Calculated properties

| crystal | system | functional | remark | stable charge state q for E<sub>F</sub> = E<sub>V</sub> (Si) [e] | defect charge state with the Fermi level at the Si conduction band edge [e] |
|---|---|---|---|---|---|
| non-bridging O with a dangling bond, bonded to one Si, near the SiO<sub>2</sub>/Si(001) interface of model 4 | 7.4 Å into the a-SiO<sub>2</sub> from interface 1 | HISS | one site in one model; shallow levels aren't counted | 0.00 | -1 |
| interstitial H near the Si<sub>3</sub>N<sub>4</sub>/Si(001) interface | 0.3 Å into the Si from interface 2, bonded to 1 N at charge +1, bonded to 1 N at charge -1 | HISS | one site in one model; shallow levels aren't counted; the H stays a proton, with its electrons on the stack's own atoms | 1 | 0.00 |
| O vacancy near the interface in HfO<sub>2</sub>/SiO<sub>2</sub>/Si(001) | 0.1 Å into the amorphous HfO2 from interface 2, the first interface of SiO2 with HfO2, at a site bonded to 2 Hf + 1 Si | HSE06 | one site in one model; shallow levels aren't counted; a nearby site is lower; a lower state of another sort isn't counted; the defect moves or rebonds away from this site; includes a wider rearrangement of the stack; a lower structure may be missing | 2 | 0.00 |
| a regular Si-Si bond with added 2 H near the interface of Si4O5N2 on Si(001) | 1.0 Å into the Si from interface 1 | HISS | one site in one model; shallow levels aren't counted | 2 | 0.00 |